DFT results

Calculations on NiAl in Pm3̄m ((110)[001] shear superimposed on a constant hydrostatic tensile stress of 2 GPa, other stress components relaxed, stress and strain relative to the hydrostatic state) with r2SCAN yield a strain enthalpy (at 1.4% shear strain) of 0.9 meV/atom, a strain enthalpy (at 3.5% shear strain) of 5.7 meV/atom, a strain enthalpy (at 7% shear strain) of 22.8 meV/atom, a strain enthalpy (at 10.5% shear strain) of 50.4 meV/atom, a strain enthalpy (at 14% shear strain) of 86.3 meV/atom and a strain enthalpy (at 17.5% shear strain) of 128.4 meV/atom.
With r2SCAN ΔSCF on r2SCAN+rVV10 geometries, we obtain for a surface Si atom (bonded to 4 Ni and Si, and to O of the adsorbate; 0.1 Å above the adsorbate-free surface's top heavy atom; one of 2 alike) beside intact adsorbed SO2 on bare NiSi(010), in the setting Pnma, whose b is the shortest axis (coverage 0.89 per nm²) (remark: its lab check passed, but had no case like this; the thin slab distorts; the surface is metastable, as it has a lower form) a core-level Si 2p3/2 binding energy (from the Fermi level, calibrated to one measured line) of 99.85 eV, a core-level Si 2p3/2 binding-energy shift (relative to the substrate's own line) of 0.29 eV, an initial-state part of the Si 2p3/2 shift (relative to the substrate's own line) of 0.12 eV and a final-state (screening) part of the Si 2p3/2 shift (relative to the substrate's own line) of 0.17 eV.